Computed values

compound  space group  system  method  remark  result  lab value
Sc3InAlN5  Imm2, orthorhombic  -  hybrid DFT (HSE06)  -  lowest zone-center optical phonon frequency (negative if imaginary) -134.0 1/cm  -
KTaO3  R-3  -  DFT (PBEsol)  without LO-TO splitting  highest optical phonon frequency at Γ 776 1/cm  KTaO3 (phase not stated): highest zone-centre phonon = 837 cm⁻¹ (12 K, LO4 mode, infrared)
Sc2Ir  I4/mmm, tetragonal  -  optPBE-vdW  -  lowest zone-center optical phonon frequency (negative if imaginary) 142.4 1/cm  -
Hg4SSe3  Cm, monoclinic  fixed Cd4SSe3 cell  DFT (r2SCAN)  without LO-TO splitting  highest optical phonon frequency at Γ 245 1/cm  -
Ga2Al2N3P  P3m1, trigonal  +0.8% isotropic strain within the (0001) plane  vdW-DF2  -  mean atomic volume 14.0 Å³/atom  -
SrCa5Ga4As8  C2, monoclinic  -  r²SCAN+D3(BJ)  -  hole conductivity effective mass (directional harmonic mean) 0.247 mₑ; energy of mixing ΔE_mix (reference states: Ca3Ga2As4 and Sr3Ga2As4, both in space group C2/c) 15.30 meV atom⁻¹  -
Pt3Pd3Ag3In2Ga  Cmm2  -  DFT (PBEsol)  -  lowest zone-center optical phonon frequency (negative if imaginary) 72.07 1/cm  -
ScN  P-6m2, hexagonal  -  DFT (PBEsol)  -  lowest zone-center optical phonon frequency (negative if imaginary) -224.6 1/cm  -
Sc2HfCu2  P-3m1  on the lattice of Sc2HfIr2  DFT (r2SCAN)  -  mean distance to the closest neighbouring atom 2.718 Å; ⟨dNN⟩ (Cu site, 11-fold coordination) 2.850 Å  -
Sc4S  R-3m  -  DFT (r2SCAN)  -  ΔHf -0.80 eV/atom  -
Li2ZrF6  P-31m, trigonal  -  DFT (r2SCAN)  -  ΔHf -3.69 eV/atom  -
ScIrCoGa  F-43m, cubic  -  DFT (PBEsol)  -  lowest zone-center optical phonon frequency (negative if imaginary) 177.3 1/cm  -
ZnO  F-43m  -2.4% uniaxial strain along [001]  hybrid DFT (HSE06)  -  theoretical direct band gap 2.331 eV; strain energy 1.294 meV atom⁻¹; uniaxial stress σ (positive in tension) -1.383 GPa  unstrained ZnO (zinc blende, F-43m): band gap = 3.27 eV
LaPd5Sn2  I4/mmm, tetragonal  -  GAM  -  ΔHf -0.65 eV/atom  -
Zr6Ta3Ir2Rh  Cmmm, orthorhombic  -  hybrid DFT (HSE06)  -  DOS within ~0.4 eV of EF 0.642 states/eV per atom  -
Cd3ZnSeTe3  R3m, rhombohedral  -  DFT (PBEsol)  without LO-TO splitting  highest optical phonon frequency at Γ 212 1/cm  -